Calculated properties

CuAuPtTi [I$\bar{4}$m2] by WC (remark: doubtful: it includes the strain energy of another functional's geometry) -> formation energy -0.49 eV per atom
LaLi$_{2}$AgP$_{2}$ [P$\bar{3}$m1], +1.5% strain applied along the [0001] axis by r²SCAN+SOC -> volume 18.4 Å³ per atom
Bi$_{2}$Sr$_{3}$O$_{4}$Te$_{2}$ [R$\bar{3}$m] by r²SCAN+D3(BJ) -> hole mass (harmonic mean over directions) 0.256 m_e
Ga$_{2}$Cu$_{2}$CaLa [P$\bar{3}$m1] by hybrid DFT (HSE06) -> density of states within about 0.2 eV of the Fermi level 0.650 states/eV per atom
ZrHf$_{2}$S$_{4}$Se$_{2}$ [Cm] by rVV10 -> hole mass (harmonic mean over directions) 0.628 m_e, shear modulus (Hill average) 23.88 GPa, Young's modulus (Hill average) 59.11 GPa, highest zone-centre vibration of the computed cell 300.0 cm⁻¹, energy of mixing from Hf3S4Se2 and Zr3S4Se2 in the P31m structure 0.305 meV/atom, Poisson's ratio (Hill average) 0.237
GaBiAg$_{2}$S$_{4}$ [I$\bar{4}$] by hybrid DFT (HSE06) (remark: doubtful) -> mean electron effective mass 0.71 electron masses
WZrS$_{2}$Te$_{2}$ [P3m1] by hybrid DFT (HSE06) -> theoretical band gap 0.00 eV
MnScCsCl$_{6}$ [P312] by DFT (r2SCAN) -> formation energy -2.18 eV per atom
Pt$_{3}$SSe$_{2}$Te$_{3}$ [P3m1] by HSE06+D3(BJ) -> theoretical band gap 0.00 eV
Sn$_{3}$TiS$_{6}$Te$_{2}$ [P3m1], -3% strain applied along the [11$\bar{2}$0] axis by vdW-DF-cx -> density of states within about 0.4 eV of the Fermi level 0.315 states/eV per atom
NiPd$_{2}$Ge$_{4}$ [R$\bar{3}$m] by DFT (r2SCAN) -> density 8.130 g/cm³, mean distance to the nearest neighbour 2.487 Å, lattice constant a 3.859 Å, lattice constant c 26.71 Å, mean distance from the Ge site to its first shell of neighbours 2.592 Å
InZr$_{4}$GeN$_{2}$ [P$\bar{6}$m2] by PET-OMat-S (machine-learned potential) -> volume 16.8 Å³ per atom